NaNbS<sub>2</sub> [P6<sub>3</sub>/mmc, No. 194] / r²SCAN / Pekar factor 1/ε<sub>∞</sub> − 1/ε_0 for hot-carrier cooling 0.0149
Zn2GaSbSe2 [P3m1] / r2SCAN+rVV10 / Pekar factor 1/ε<sub>∞</sub> − 1/ε_0 for hot-carrier cooling 0.0291
KGeAs [P6<sub>3</sub>mc, No. 186] / r²SCAN / Pekar factor 1/ε<sub>∞</sub> − 1/ε_0 for hot-carrier cooling 0.0231